1. unsupported 10-cation-layer (111) slab cleaved from ferroelectric o-Hf0.5Zr0.5O2 (Pca21), P_s along c, interleaved Hf and Zr atomic layers, nothing adsorbed: PBEsol on r2SCAN+rVV10 geometries (remark: not checked against measurements; includes the effect of the field from its faces' net charge) surface excess energy per unit area relative to the parent crystal, averaged over both sides 1.498 J/m^2, excess energy over the monoclinic bulk crystal (space group P21/c) 267.4 meV per cation